Within PBEsol, NbZrTa2Si2 (Fmm2) is found to have an intrinsic resistivity at 300 K of 31.9 micro-ohm cm.
Ag3Al (P63/mmc) was studied in PBEsol, where its intrinsic resistivity at 300 K equals 6.2 micro-ohm cm. As measured, Ag3Al (P4332) has a resistivity of 36.4 μΩ cm (298 K).
Within r2SCAN, hexagonal Ge1 Ni1 Sc1 (P-62m) is found to have an intrinsic resistivity at 300 K of 27.9 micro-ohm cm.
tetragonal Ir1 Pd3 (I4/mmm) was studied in r2SCAN, where its intrinsic resistivity at 300 K equals 14.1 micro-ohm cm.
InSc2Zr (P4/mmm) was studied in PBEsol, where its intrinsic resistivity at 300 K equals 41.7 micro-ohm cm.
Within r2SCAN, orthorhombic Al1 Ta1 W1 (Fmm2) is found to have an intrinsic resistivity at 300 K of 27.8 micro-ohm cm.
rhombohedral La1 P1 Se1 Y1 (R3m) was studied in PBEsol, where its intrinsic resistivity at 300 K equals 17.7 micro-ohm cm.
Within PBEsol, rhombohedral Mo2 V3 (R-3m) is found to have an intrinsic resistivity at 300 K of 11.6 micro-ohm cm.
Within PBEsol, Mg2Pd3Sb (P-3m1) is found to have an intrinsic resistivity at 300 K of 18.2 micro-ohm cm.
BaMg2AgSi (I4mm) was studied in r2SCAN, where its intrinsic resistivity at 300 K equals 22.8 micro-ohm cm.
orthorhombic Al1 Ca2 Si1 (Amm2) (with the lattice vectors of Ca2GaSi) was studied in r2SCAN, where its intrinsic resistivity at 300 K equals 34.5 micro-ohm cm.
TiPt2Ni (I4/mmm) was studied in r2SCAN, where its intrinsic resistivity at 300 K equals 15.9 micro-ohm cm.
tetragonal Mg1 Sr2 Zn1 (P4mm) was studied in PBEsol, where its intrinsic resistivity at 300 K equals 38.5 micro-ohm cm.
cubic dizirconium carbide was studied in PBEsol, where its intrinsic resistivity at 300 K equals 16.1 micro-ohm cm.
Within r2SCAN, trigonal Ba1 Ir1 La1 (P3m1) is found to have an intrinsic resistivity at 300 K of 36.0 micro-ohm cm.
tetragonal Mo3 Ta2 W1 (P4/mmm) was studied in PBEsol, where its intrinsic resistivity at 300 K equals 4.3 micro-ohm cm.
Within PBEsol, TaNbRu3Co3 (P4mm) is found to have an intrinsic resistivity at 300 K of 26.3 micro-ohm cm.
Within PBEsol, Sr2CdSi (Amm2) (on the lattice of Sr2InSi) (remark: doubtful) is found to have an intrinsic resistivity at 300 K of 123.8 micro-ohm cm.
HfNbCN (R3m) was studied in PBEsol, where its intrinsic resistivity at 300 K equals 24.2 micro-ohm cm.
tetragonal Pd2 Sb1 Sc1 (I4/mmm) was studied in PBEsol (remark: doubtful), where its intrinsic resistivity at 300 K equals 75.6 micro-ohm cm.
Within r2SCAN, hexagonal C2 In1 Nb4 Zn1 (P-6m2) is found to have an intrinsic resistivity at 300 K of 40.8 micro-ohm cm.
Ti4BN3 (R-3m) was studied in PBEsol, where its intrinsic resistivity at 300 K equals 28.6 micro-ohm cm.
Within PBEsol, monoclinic Ga1 La1 Zn1 (C2/m) is found to have an intrinsic resistivity at 300 K of 56.2 micro-ohm cm.
orthorhombic Al2 Ir2 Ni1 Zn1 Zr3 (Amm2) was studied in r2SCAN, where its intrinsic resistivity at 300 K equals 46.2 micro-ohm cm.